{"compound": "monoclinic hafnium(IV) oxide", "system": "Y_Hf–H_i complex, charge 0, atom: Hf with 7 O at 2.08 to 2.18 Å and 1 H at 2.34 Å, 2.3 Å from the defect", "method": "r2SCAN ΔSCF", "remark": "such values missed their lab check, which had only other elements; the frozen core may make Hf's shifts 10 to 20% too large", "Hf 4f core-level shift relative to the perfect crystal [eV]": 0.19, "initial-state contribution to the Hf 4f core-level shift relative to the perfect crystal [eV]": 0.18, "final-state contribution to the Hf 4f core-level shift relative to the perfect crystal [eV]": 0.01}